First-principles data

LDA run on tungsten disulfide (WS2) in P6_3/mmc, As substituting for S, 6.25% As finished: calculated widest gap near the Fermi level = 0.559 eV, calculated gap between filled and empty levels = 0.000 eV; vs experiment: undoped WS2 (layer-type, P63/mmc): band gap 1.35 eV